Calculated properties

When the gas-phase dissociation Zn(OtBu) → Zn + OtBu is calculated with r2SCAN-D4//ωB97X-D3(BJ) (remark: not checked against measurements), the energy required to break the bond at T = 0 K is 1.38 eV.